Computed values

SiI* → I* + Si* on the Si-terminated (101̄2) surface of NbSi₂
functional: harmonic transition-state theory on RPBE//rev-vdW-DF2
remark: a pose with a barely broken bond is lower; the saddle is mainly another motion than the bond's breaking
decadic logarithm of the forward rate coefficient in s⁻¹ at 200 °C: 6.4
decadic logarithm of the forward rate coefficient in s⁻¹ at 300 °C: 7.4
decadic logarithm of the forward rate coefficient in s⁻¹ at 400 °C: 8.1

GaAs, point defect Alᵢ
functional: r²SCAN with HSE06 band edges + a hydrogenic model with r²SCAN's band mass
remark: a lower state may be missing; the guest may have taken a host atom's site; spin-orbit coupling matters here, and is left out
(+/0) CTL above the VBM: 1.35 eV
(+/0) CTL below the CBM: 0.01 eV

protolytic equilibrium [ZrF₂(OH)₂(H₂O)₂] ⇌ [ZrF₂(OH)₃(H₂O)]⁻ + H⁺ in aqueous medium
functional: ωB97M-V/SMD//B3LYP-D4 with no outer waters and a literature proton hydration energy
remark: this method missed its lab check; the method's mean absolute error on like measurements is 4.1 log units
acid dissociation constant (pKa) at 25 °C: 6.9
standard Gibbs free energy of reaction at 25 °C: 39.4 kJ/mol

reaction Rh(acac)3(g) + 3/2 SiH4(g) → Rh(s) + 3/2 SiH3OC(CH3)(CHC(CH3)(O))(g) + 3/2 Hacac(g), Hacac: acetylacetone (enol), acac: acetylacetonate
functional: ωB97M-V with measured sublimation enthalpies
remark: this method missed its lab check
reaction enthalpy at 298 K: -1.62 eV

CH₃CCH₃/C54-TiSi₂(111) (Si-terminated)
functional: rev-vdW-DF2
net Bader charge of the adsorbate: -1.03 e
ΔΦ_ads at an area of 1.36 nm² per adsorbate: -0.11 eV
maximum harmonic vibrational wavenumber of the adsorbate: 2992 cm^-1

CuCl2(001), reaction Cu(NMe3)* + NMe3(g) → Cu(NMe3)2* at a top Cu atom (originally bonded to 4 Cl), 1.67 nm² cell
functional: r²SCAN+rVV10
remark: not checked against measurements; a lower magnetic state may exist; a state may be metastable
reaction energy of the ligand's uptake: -0.04 eV

SiF4 adsorbed on 4H-SiC(0001), with one OH on each top Si atom, coverage 1.02 per nm², intact
functional: r²SCAN+rVV10
remark: an idealized termination
net Bader charge of the adsorbate: -0.01 e
E_vac(after adsorption) − E_vac(before adsorption): 0.05 eV

gaseous Cu(acac)(CNMe), name: (acetylacetonato)(methyl isocyanide)copper
functional: ωB97M-V//ωB97X-D3(BJ)
remark: not checked against measurements; the ion is at best metastable
VDE (anion): 0.81 eV